DFT results

the triclinic Sr7Ca3(001) surface [P-1, #2] (d_slab = 10.2 Å) was studied in GGA-PBEsol, where its DOS within ~0.2 eV of EF equals 1.340 states/eV per atom.
the tetragonal WRh(110) surface [P4/mmm, #123] (d_slab = 5.8 Å) was studied in r²SCAN, where its DOS within ~0.2 eV of EF equals 0.979 states/eV per atom.
Within MGGAC, the (001) surface of Ti2TaCo3 [Imma] (17.6 Å film) is found to have a DOS within ~0.2 eV of EF of 0.794 states/eV per atom.
A sheet of IrSnS4 [C2/m] (1 layer) was studied in HSE06+D3(BJ), where its DOS within ~0.2 eV of EF equals 0.709 states/eV per atom.